First-principles data

Crystal  Space group  System  Theory  Remark  Result
BaAg2MgV2O8  P-3  Ba on Ag's site  r2SCAN with HSE06 band edges  further charges may be stable  emission bandwidth at room temperature for hole capture by a center of charge 0 0.64 eV
orthorhombic LaTa₃O₉  Pnma, no. 62  Ta self-interstitial (Taᵢ)  r2SCAN with HSE06 band edges  further charges may be stable  zero-phonon energy for hole capture at a centre of charge +3 2.74 eV; lattice relaxation energy for hole capture by the +3 charge state 0.88 eV; mean phonon energy of the q → q + 1 hole-capture transition with q = +3 59 meV; lower bound on the Huang–Rhys factor S for hole capture in charge state +3 14.9; ΔEb (classical, nonradiative hole capture, q = +3) 0.99 eV; luminescence peak if a centre of charge +3 captures a hole radiatively 1.86 eV
BaPd(PO4)2  C2/m  Pd vacancy  r2SCAN with HSE06 band edges  -  (-3/-2) charge transition level above the VBM 2.50 eV; (-3/-2) charge transition level below the CBM 0.10 eV
orthorhombic Co₆Al₅Si (021)  Cmmm, no. 65  terminated by Co over Al and Co  r2SCAN  -  work function Φ 4.13 eV
hexagonal magnesium diboride (101̄1)  -  terminated by B over Mg  r2SCAN  -  surface energy 1.89 J m-2
Sr3Al3Ge2SbO14  P321  Li on Sr's site  r2SCAN with HSE06 band edges  further charges may be stable  emission FWHM at room temperature for electron capture in charge state 0 0.71 eV
monoclinic Al₄(P₂S₆)₃  C2, no. 5  vacancy on the P sublattice (VP), crystallographic site 4c, frac. coords. [0.19, 0.19, 0.17]  r2SCAN+rVV10 with HSE06 band edges  further charges may be stable  zero-phonon energy for hole capture at a centre of charge 0 1.70 eV; lattice relaxation energy for hole capture by the 0 charge state 0.87 eV; mean phonon energy of the q → q + 1 hole-capture transition with q = 0 26 meV; lower bound on the Huang–Rhys factor S for hole capture in charge state 0 33.5; ΔEb (classical, nonradiative hole capture, q = 0) 0.20 eV; luminescence peak if a centre of charge 0 captures a hole radiatively 0.83 eV
rock salt scandium monoselenide  -  dilute Si dopant  r2SCAN  it replaces Se; with a chemical potential of -3.57 eV for the replaced atom  heat of solution ΔH_sol from the pure element -2.34 eV
hexagonal LaAu₂ (0001)  P6/mmm, no. 191  terminated by La over 2 Au  r2SCAN  -  work function Φ 2.59 eV
cubic magnesium cobalt sulfide (111)  Fd3̄m, no. 227  terminated by half a layer of Co over Mg, from the bulk band edges  HSE06  -  ionization potential 4.57 eV
diamond cubic Si  Fd-3m  In on Si's site next to interstitial Cr  r2SCAN  -  (0/+1) charge transition level above the VBM 0.17 eV
monoclinic MnAl₂Se₂S₂ (121̄)  C2, no. 5  terminated by MnAl₂Se₂S₂ over MnAl₂Se₂S₂, from the bulk band edges  r2SCAN  -  ionization potential 6.62 eV